Y15ScAu16 intermetallic in Fm-3m, #225 by GGA-PBEsol => B0 97 GPa
Ta2Pd9Ag in I4/mmm by r2SCAN meta-GGA => B0 195 GPa
Li7Pb2 intermetallic in P-3m1, #164 by r2SCAN meta-GGA => B0 26 GPa
Cu2GeTe2Se in Imm2, #44 by r2SCAN+rVV10 => B0 62 GPa
AsSe2 in C2, #5 by r2SCAN+rVV10 => B0 18 GPa
palladium thallium phosphide Pd3Tl2P in Cmcm, #63 by r2SCAN meta-GGA => B0 102 GPa
Ba2P2O7 in Pnma, #62 by r2SCAN+rVV10 => B0 62 GPa
iron phosphide Fe31P in Fm-3m, #225 by r2SCAN meta-GGA => B0 172 GPa
Pd4Ag5 intermetallic in I4/mmm, #139 by r2SCAN meta-GGA => B0 136 GPa
zirconium titanium nitride ZrTi2N4 in Fd-3m, #227 by r2SCAN meta-GGA => B0 234 GPa
lanthanum gallium oxide La3GaO6 in Cmc21, #36 by r2SCAN meta-GGA => B0 124 GPa
Ruddlesden–Popper Ti2Sr3O7 in I4/mmm, #139 by r2SCAN+U => B0 154 GPa
η-Ni3Ti in P63/mmc, #194 by r2SCAN meta-GGA => B0 214 GPa
calcium gallium nitride Ca7Ga3N2 in Cmmm, #65 by GGA-PBEsol => B0 48 GPa
sodium copper selenide NaCu3Se2 in C2/m, #12 by r2SCAN+rVV10 => B0 47 GPa
copper aluminum rhodium oxide Cu8Al15RhO32 in C2/m, #12 by r2SCAN+U => B0 203 GPa